| formula | space group | system | functional | remark | heat of formation [eV per atom] |
|---|---|---|---|---|---|
| Al7P4As3 | R3m | R3m order with 29% unlike pairs | DFT-LDA | doubtful: it includes the strain energy of another functional's geometry | -0.55 |